DFT results

We ran transition-state theory on optB88-vdW//r2SCAN+rVV10 on Mo(CO)6 adsorbed on bare C54-TiSi2(001) slab (simulation cell cross-section 1.57 nm²) (remark: not checked against measurements; includes a rearrangement of the surface; the adsorbed molecule has a nearly broken bond; the slab has a lower form) and found that its k_B T² d ln k_des/dT for molecular desorption at 250 °C is 2.77 eV, its log10 k_des (k_des in s⁻¹) for desorption of the intact molecule at 150 °C is -12.8, its log10 k_des (k_des in s⁻¹) for desorption of the intact molecule at 250 °C is -6.4, its log10 k_des (k_des in s⁻¹) for desorption of the intact molecule at 350 °C is -2.2 and its log10 k_des (k_des in s⁻¹) for desorption of the intact molecule at 450 °C is 0.9.
We ran harmonic transition-state theory on RPBE//rev-vdW-DF2 on the H-transfer step from adsorbed CH2ICHO to the Ru(0001) surface, CH2ICHO* → CH2ICO* + H* (remark: a reactant or product has no intact minimum; further bonds break past the saddle) and found that its 200 °C forward rate constant, log10(k/s⁻¹) is 13.0, its 300 °C forward rate constant, log10(k/s⁻¹) is 13.1, its 400 °C forward rate constant, log10(k/s⁻¹) is 13.1 and its reactive sticking coefficient at 300 °C (log10) is -0.5.
When CO adlayer on the Co/Si-terminated CoSi(100) surface (cell cross-section 1.17 nm^2) is calculated with RPBE//rev-vdW-DF2 (remark: not checked against measurements; a forced packing, past saturation), the average E_ads at 13.7 adsorbates/nm², negative for exothermic adsorption is -0.25 eV and the average E_ads at 15.4 adsorbates/nm², negative for exothermic adsorption is 0.06 eV.
When the reaction CCN* → CN* + C* on Al-terminated RuAl(100) is calculated with harmonic transition-state theory on r2SCAN+rVV10//rev-vdW-DF2 (remark: the same calculation in rev-vdW-DF2 missed its lab check on barriers), the 200 °C forward rate constant, log10(k/s⁻¹) is -7.5, the 300 °C forward rate constant, log10(k/s⁻¹) is -3.9, the 400 °C forward rate constant, log10(k/s⁻¹) is -1.3 and the log10 of the reverse reaction rate per site in s⁻¹ at unit coverages and 300 °C is 3.3.
We ran r2SCAN-D4//ωB97X-D3(BJ) on the gas-phase ion-pair formation e⁻ + CF3CHF → C2HF3⁺ + F⁻ + e⁻ (parent molecule: 1,2,2,2-tetrafluoroethyl radical) (remark: not checked against measurements) and found that its thermochemical threshold E_th(0 K) is 9.46 eV.
We ran r2SCAN with HSE06 band edges on Ta on Al's site in ScAl7N8 (space group Cm) (an ordered alloy, on the 2a site with 4 N neighbours at a mean 1.91 Å) (remark: a charge may not be stable) and found that its minimum stable charge state is -2 e.
We ran LDA on r2SCAN+rVV10 geometries on the Mo/o-ZrO2/Mo stack in short circuit ((001)-oriented Pca2_1 film, (110)-oriented metal) (abrupt single-domain model, 8 cation planes across the film, bcc Mo lattice-matched to the film by strain, cubic fluorite as the polarization reference) (remark: the same calculation in r2SCAN+rVV10 missed its lab check; includes any change in the interface's bonding) and found that its n-type SBH difference between polarization states (away from minus toward the electrode) is 0.20 eV.
We ran r2SCAN+rVV10 with HSE06 band edges on Cl_i in tellurium-I (remark: a lower state may be missing; a charge may not be stable; a further charge may be stable; this method missed its lab check) and found that its most positive thermodynamically stable charge state is 1 e and its minimum stable charge state is -1 e.